Ba3NbAs4 (Pnma) by r²SCAN+rVV10 => nearest neighbours (Nb–As) 2.42 Å, nearest neighbours (Ba–As) 3.24 Å
Ni2AuGa2 (P4/mbm) by r2SCAN meta-GGA => resistivity times mean free path along worst axis 17.1 ×10⁻¹⁶ Ω m²